DFT results

## perovskite cell of 4 SrTiO₃ units with 1 of its titanium atoms replaced by zirconium, (001) film at -2% biaxial strain, space group P4, pseudocubic axes a ≤ b
PBEsol on r²SCAN+rVV10 geometries results
remark: not checked against measurements; for one orientation of the dopants
mean Born effective charge of Sr along a: 2.48 e
mean Born effective charge of Sr along b: 2.48 e
mean Born effective charge of Sr along c: 2.65 e
mean Born effective charge of Zr along a: 6.50 e
mean Born effective charge of Zr along b: 6.50 e
mean Born effective charge of Zr along c: 6.35 e

## initially clean Ag(100) after adsorption of 3.0 Br atoms per nm², 1.33 nm² cell
rev-vdW-DF2//r²SCAN+rVV10 results
remark: r2SCAN+rVV10 missed its lab check on level shifts
work function: 5.17 eV
change in work function from the unmodified surface: 0.64 eV

## hydroxylated monoclinic ZrO2(001), with 7.5 bridging OH per nm², reaction O-H* + SiMe3(NMe2) → O-SiMe3* + HNMe2 (first ligand exchange), 1.07 nm² cell
HSE06-D3(BJ)//r²SCAN+rVV10 results
remark: not checked against measurements
adsorption energy before reaction (negative if bound): -1.06 eV
reaction energy (from the separated reactants to the separated products): -1.18 eV
reaction energy (from the separated reactants to the adsorbed products, before desorption): -1.64 eV
desorption energy of the gaseous product: 0.46 eV

## non-crystalline SiCN hydrogenated to 39 at.% H (cell formula Si₃₆N₂₂C₂₈H₅₄), reaction Si-N + HBr → Si-Br + H-N of one molecule with one Si-N bond, at one 1.77 Å bond picked as typical, with the attacked Si bonded to 3 N and 1 C, and the leaving N to 3 Si at angles of 118° and 122° to the bond
PBE0-D3(BJ) on r²SCAN+rVV10 geometries results
remark: not checked against measurements; the glass is a bond-switching model; the molecule is no longer intact at the start
energy of the molecule beside the bond before it reacts (relative to the free gas and the empty glass): -0.78 eV

## perovskite cell of 8 SrTiO₃ units with 4 of its strontium atoms replaced by barium, one quasi-random cell, (001) film at -3% biaxial strain, space group P42mc, pseudocubic axes a ≤ b
DFT-PBEsol results
remark: the same calculation in PBEsol on the r2SCAN+rVV10 structure missed its lab check; for one orientation of the dopants
optical permittivity along a: 6.05
optical permittivity along b: 6.05
optical permittivity along c: 5.15

## SF₆ on TiN(111) with the next N layer replaced by a full layer of O, coverage 1.08 per nm², reacted: split into SF4 (on Ti) and 2 × F (on Ti), 2 S-F bonds opened
rev-vdW-DF2 results
remark: not checked against measurements; an idealized termination; other products may be lower
reactive adsorption energy from the gas (negative if exothermic): -3.30 eV

## aqueous [Pd(NH2OH)(OH)(H2O)2]⁺, square planar, singlet, ligand bound by 1 amine N, protonated at O on N; ligand, in any protonation state: hydroxylamine
B3LYP-D4/C-PCM with no outer waters results
bond length from Pd to the ligand's amine N: 2.031 Å
bond length from Pd to hydroxide: 1.978 Å
shortest bond length from Pd to water: 2.092 Å
longest bond length from Pd to water: 2.104 Å

## lanthanum-doped Hf₀.₅Zr₀.₅O₂, antipolar orthorhombic phase (Pbca), 6.25% of cation sites doped, 1.56% of oxygen sites vacant as compensation, clamped to the polar phase's (001) plane at -2% biaxial strain, in its own lowest orientation, one quasi-random Hf15Zr15La2O63 cell
r²SCAN+rVV10 results
remark: not checked against measurements
energy relative to the polar Pca21 film: -37.9 meV per formula unit

## reaction Rh(CH2CHCHCH)(Cp)* → Rh(Cp)* + CH2CHCHCH* on Rh(111)
harmonic transition-state theory on r²SCAN+rVV10//rev-vdW-DF2 results
remark: the same calculation in rev-vdW-DF2 missed its lab check on barriers; the slab's lower magnetic state isn't used
log10 of the forward rate constant in s⁻¹ (200 °C): 11.4
log10 of the forward rate constant in s⁻¹ (300 °C): 11.7
log10 of the forward rate constant in s⁻¹ (400 °C): 11.9
log10 of the backward rate constant in s⁻¹ (300 °C, per site at unit coverages): 11.0

## single Si atom adsorbed on Ni(111)
transition-state theory on RPBE results
remark: the same calculation in r2SCAN+rVV10 missed its lab check on barriers; only a scale, as the barrier is under 3 kT
rate per path of hopping in the easiest direction (250 °C): 3.3e+11 s⁻¹
rate per path of hopping in the easiest direction (400 °C): 5.7e+11 s⁻¹

## gaseous Co(iPr-amd), name: (N,N'-diisopropylacetamidinato)cobalt
ωB97X-D3(BJ) results
shortest Co-N distance (center to ligand): 1.989 Å
longest Co-N distance (center to ligand): 2.041 Å
N-Co-N angle: 67 degrees

## H–Si(100)(2×1) with one Si–H bond per dimer atom, surface Si atom (bonded to 3 Si, and to Si of the adsorbate; level with the adsorbate-free surface's top heavy atom) beside the adsorbed product of the step Si-H* + SiH2(NEt2)2 → Si-SiH2(NEt2)* + HNEt2, coverage 0.85 per nm²
r²SCAN on r²SCAN+rVV10 geometries results
remark: the product may have lower forms
Bader charge of Si (ground state): -0.04 e
Bader charge of Si (with the core hole, counting its charge): -1.48 e

## reaction of PtCl₂(CO)₂(g) with 2 SiH₄(g) to give PtSi(s), SiCl₂(g), 2 CO(g) and 4 H₂(g)
rev-vdW-DF2 results
remark: this method missed its lab check, putting depositions too far uphill
electronic reaction energy: -0.57 eV
reaction free energy with each gas at 1 bar (200 °C): -3.22 eV
reaction free energy with each gas at 1 bar (300 °C): -3.71 eV
reaction free energy with each gas at 1 bar (400 °C): -4.21 eV

## 3C-SiC, (B_C + B_Si) complex, in its lowest form at each charge
DFT-HSE06 results
remark: not checked against measurements
transition level above the valence band top at a hydrostatic volume change of -1.5% (0/-1): 1.497 eV
transition level above the valence band top at a hydrostatic volume change of +1.5% (0/-1): 1.545 eV
transition level above the valence band top at -2% biaxial strain in the (001) plane in the most favourable orientation (0/-1): 1.403 eV
transition level above the valence band top at +2% biaxial strain in the (001) plane in the most favourable orientation (0/-1): 1.422 eV
transition level above the valence band top at -1% strain under uniaxial stress along [110] in the most favourable orientation (0/-1): 1.439 eV
transition level above the valence band top at +1% strain under uniaxial stress along [110] in the most favourable orientation (0/-1): 1.485 eV

## Ru(CH₂CHCH₂)* → Ru(CH₂CCH₂)* + H* on Ru(0001)
harmonic transition-state theory on RPBE//rev-vdW-DF2 results
log10 of the forward rate constant in s⁻¹ (200 °C): 1.4
log10 of the forward rate constant in s⁻¹ (300 °C): 3.2
log10 of the forward rate constant in s⁻¹ (400 °C): 4.5
log10 of the backward rate constant in s⁻¹ (300 °C, per site at unit coverages): 7.1

## bare W(110), reaction RuCp2 → C10H9Ru* + H* (by C-H scission; RuCp2 = bis(cyclopentadienyl)ruthenium), 1.13 nm² cell
optB88-vdW//r²SCAN+rVV10 results
remark: r2SCAN+rVV10 missed its lab check on barriers; crowded by its periodic images
transition-state energy (relative to the separated reactants): -2.54 eV

## Chevrel-phase Mo₆AgSe₈, r2SCAN structure
r²SCAN + Boltzmann transport with a constant mean free path results
remark: this method missed its lab check
ordinary weak-field Hall coefficient at 295 K (negative if electron-like) (field along a): -1.66 ×10⁻¹⁰ m³/C
ordinary weak-field Hall coefficient at 295 K (negative if electron-like) (field along c): -6.15 ×10⁻¹⁰ m³/C
ordinary weak-field Hall coefficient at 295 K (negative if electron-like) (averaged over directions): -3.16 ×10⁻¹⁰ m³/C

## uncovered (111) face of copper, I atom (bonded to 3 Cu of the surface; one of 2 alike) of intact adsorbed SiH2I2, coverage 1.14 per nm²
RPBE ΔSCF on r²SCAN+rVV10 geometries results
remark: not checked against measurements; partly dissociated, with a bond stretched by over 18%; at best metastable, as a reacted form is lower
core-level I 3d5/2 binding-energy shift (relative to I bonded to Si in gaseous SiH2I2, after adding the adsorbate-free surface's work function): -2.26 eV

## 4L MoSe₂ (AbA/BcB/CaC/AbA), sites lettered from the bottom, anions in capitals, doped by two symmetric gates, carriers at 300 K, atoms held fixed, steps are vacuum above minus below, each extrapolated to the plane midway between the outermost atoms
rev-vdW-DF2 results
remark: the same calculation in r2SCAN+rVV10 missed its lab check
electrostatic potential step with 3×10¹³ electrons per cm²: -42.0 mV

## TiBr₃ on Al-terminated Al₃Ti(110)
detailed balance with unit sticking on r²SCAN+rVV10//rev-vdW-DF2 results
remark: the same calculation in rev-vdW-DF2 missed its lab check on binding energies; may include the slab's own magnetism; the program warned about an electronic state
log10 of the desorption rate constant in s⁻¹ (200 °C): -11.1
log10 of the desorption rate constant in s⁻¹ (300 °C): -6.1
log10 of the desorption rate constant in s⁻¹ (400 °C): -2.6

## the Σ59 (7-13)[11-2] symmetric tilt grain boundary in rock-salt TaC
DFT-PBEsol results
remark: not checked against measurements
grain boundary energy: 2.463 J/m²

## dissociation of adsorbed CH₃CHCHC into CH₂CHCHC* and H* on Si-terminated C54 TiSi₂(111)
harmonic transition-state theory on RPBE//rev-vdW-DF2 results
remark: the surface itself rearranges
log10 of the forward rate constant in s⁻¹ (200 °C): 2.6
log10 of the forward rate constant in s⁻¹ (300 °C): 4.4
log10 of the forward rate constant in s⁻¹ (400 °C): 5.7
log10 of the backward rate constant in s⁻¹ (300 °C, per site at unit coverages): 6.4

## WAl₅ [P6₃22], chlorine displaced off-center from the aluminum lattice site, the 6g Al site
DFT-PBEsol results
remark: not checked against measurements
formation energy relative to that of Cl's most stable site (extreme Al-rich limit, where a native defect costs no energy): 1.11 eV
formation energy relative to that of Cl's most stable site (extreme W-rich limit, where a native defect costs no energy): 0.00 eV
formation energy relative to that of Cl's most stable site (chemical potentials midway between their two extremes): 0.00 eV

## borosilicate glass with an atomic ratio B:Si = 4:15 (modeled as Si₃₀B₈O₇₂), reaction Si-O + H2O → Si-OH + H-O of one molecule with one Si-O bond, at one 1.63 Å bond picked as typical, with the attacked Si bonded to 4 O, and the leaving O to 2 Si at an angle of 140° to the bond
r²SCAN+rVV10 results
remark: this method missed its lab check on reaction energies; the glass is a bond-switching model
reaction energy (from the free gas and the empty glass, negative if favourable): 0.39 eV